Q: What does r2SCAN give for K2ZrSi3O9·H2O (P2_12_12_1)?
A: The elastic constant C44 is 27.8 GPa, the elastic constant C55 is 27.1 GPa and the elastic constant C66 is 39.3 GPa.